DFT results

Er10ZrCoNi7Bi11 (P1, No. 1) / r2SCAN+rVV10 / bulk modulus B_0 87 GPa
MgCoHfO4 (P4122, No. 91) / r2SCAN+U / bulk modulus B_0 155 GPa
dilithium tungstate-II / DFT-r2SCAN / bulk modulus B_0 76 GPa
Cr3Nb9S16 (P-3m1, No. 164) / DFT-r2SCAN / bulk modulus B_0 98 GPa